Computed values

With scalar-relativistic Hartree-Fock, we obtain for the isolated neutral Ru–Pb diatomic system (lowest electronic state found, relative to the separate atoms) (remark: not checked against measurements) an interaction potential at an internuclear distance of 0.9 Å of 478.7 eV and an interaction potential at an internuclear distance of 1 Å of 305.9 eV.

With scalar-relativistic r²SCAN, we obtain for the isolated neutral P–Br diatomic system (lowest electronic state found, spin-unrestricted) a total spin squared ⟨S²⟩ at an interatomic distance of 0.5 Å of 6.00, a total spin squared ⟨S²⟩ at an interatomic distance of 0.6 Å of 6.00, a total spin squared ⟨S²⟩ at an interatomic distance of 0.7 Å of 2.04, a total spin squared ⟨S²⟩ at an interatomic distance of 0.8 Å of 2.01, a total spin squared ⟨S²⟩ at an interatomic distance of 0.9 Å of 2.01 and a total spin squared ⟨S²⟩ at an interatomic distance of 1 Å of 2.01.

With harmonic transition-state theory on r²SCAN+rVV10//rev-vdW-DF2, we obtain for the reaction Al(CH3CH(CH2)CH3)3Cl* + Ti(N(CH3)2)2Cl* → Ti(CH3CH(CH2)CH3)(N(CH3)2)2Cl* + Al(CH3CH(CH2)CH3)2Cl* on Al-terminated γ-TiAl(110) (remark: the same calculation in rev-vdW-DF2 missed its lab check on barriers; the energy of spin polarization is rev-vdW-DF2's; a lower minimum lies just before the saddle; the slab's lower magnetic state isn't used) a log10 of the forward rate constant in s⁻¹ at 200 °C, per site at unit coverages of -6.3, a log10 of the forward rate constant in s⁻¹ at 300 °C, per site at unit coverages of -3.2 and a log10 of the forward rate constant in s⁻¹ at 400 °C, per site at unit coverages of -0.9.

With r²SCAN ΔSCF on r²SCAN+rVV10 geometries, we obtain for a surface Co atom (bonded to 7 Si, and to In of the adsorbate; 0.6 Å below the adsorbate-free surface's top heavy atom) beside reacted InCl3 (split into Cl2In (on Co and Si) and Cl (on Co and Si)) on adsorbate-free CoSi2(111) cut to expose an intact Si-Co-Si sandwich layer (coverage 0.91 per nm²) (remark: its lab check passed, but had no case like this; its calibration, in a metal, may not carry over; other products may be lower) a Co 2p3/2 BE (vs. E_F, one-point calibration to experiment) of 778.39 eV.